Cs2Cd2O3 (C2/m, No. 12) / DD-r2SCANH with spin-orbit coupling / theoretical band gap: 3.14 eV
Tl2Ba5Mn5(SO4)12 (P1, No. 1) / r2SCAN+U / volume: 14.2 Å³/atom
Rh2Sb (Pnma, No. 62) / DFT-r2SCAN / total magnetic moment per atom: 0.00 μ_B/atom
monoclinic divanadium trioxide(11-1) surface / r2SCAN+U / H2O adsorption energy (ΔE_ads) at a cationic metal or metalloid center: -1.20 eV / NH3 adsorption energy (ΔE_ads) at a cationic metal or metalloid center: -1.32 eV / H2O adsorption energy minus NH3 adsorption energy on a metal/metalloid cation: 0.12 eV
Ni3Ga3Bi (P-3m1, No. 164) / DFT-r2SCAN / volume: 15.7 Å³/atom
CsSi (cesium monosilicide) (I4_1/a, No. 88) / DFT-HSE06 / theoretical band gap: 1.62 eV
Ti2Ir4CuGa (P4/mmm, No. 123) / DFT-r2SCAN / B_0: 256 GPa
In12AlP13 (R3, No. 146) / DFT-HSE06 / theoretical band gap: 1.56 eV
Hf3N4 (trihafnium tetranitride) (C2/m, No. 12) / a search for other structures (r2SCAN, from learned potentials' guesses) / energy of the lowest competing structure found in a search relative to this crystal: 1 meV/atom
wulfenite (PbMoO4) (I41/a), (101) surface / DFT-r2SCAN / ionization energy: 6.19 eV
ZnIn2(P2S6)2 (P2/c) / DFT-HSE06 / theoretical band gap: 2.61 eV
Mg5FeO6 (C2/m, No. 12) / r2SCAN+U / ΔH_f: -2.77 eV atom⁻¹
Mn4Sb2O9 (P3c1) / r2SCAN+U / maximum magnetic moment on an individual atom: 4.24 Bohr magnetons / magnetisation μ_0M: 0.00 T / FM stabilisation energy against the most favourable competing order: -33 meV per magnetic atom
CaInS2Cl (P3m1, No. 156), substitutional sodium impurity at the calcium site (Na_Ca) / the study of a defect (r2SCAN+rVV10, against HSE06's band edges, with one trapped carrier's self-interaction removed) / defect formation energy at mid-gap under the most favorable growth conditions: 1.19 eV
Li2MgNi (F-43m), (210) surface, no spin / DFT-r2SCAN / γ_surf: 0.85 J/m^2
BaSi4O9 (P321), (02-21) surface / DFT-r2SCAN / γ_surf: 1.33 J/m^2